Simulation summary

| Crystal | Symmetry | Case | Method | Remark | Result |
|---|---|---|---|---|---|
| CaMgTe4 | P21/c | - | PBEsol | - | formation enthalpy -0.8 eV atom⁻¹ |
| NaMoO2 | R-3m | (11-20) surface, 7.1 Å thin film | LDA | doubtful: it includes the strain energy of another functional's geometry | E_surf 1.7 J/m² |
| Ba2ZrTiO6 | Fm-3m | neutral Ba self-interstitial (Ba_i), supercell of 30 atoms | r2SCAN | - | maximum host-atom displacement Δr_max 0.756 Å |
| Ru4Co2CuNiAl4 | C2/m | - | LAK | doubtful: it includes the strain energy of another functional's geometry | enthalpy of mixing ΔH_mix from the Cmmm end members Ru2CoCuAl2 and Ru2CoNiAl2 5.773 meV/atom |